With r²SCAN, we obtain for the (100) surface of KNa2CrO4 (space group I-42m) (11.5 Å film) a surface energy of 0.49 J/m2. Calculations on a (010) slab of orthorhombic CrSi2 (space group #70) (film 9.5 angstroms in thickness) with r²SCAN yield a surface energy of 1.89 J/m2. Calculations on a (100) slab of orthorhombic Pd2Al (space group #62) (film 5.4 angstroms in thickness) with WC (remark: doubtful: it includes the strain energy of another functional's geometry) yield a surface energy of 1.97 J/m2. Calculations on a (110) slab of tetragonal CaScSe2 (space group #123) (film 11.2 angstroms in thickness) with GGA-PBEsol yield a surface energy of 0.43 J/m2.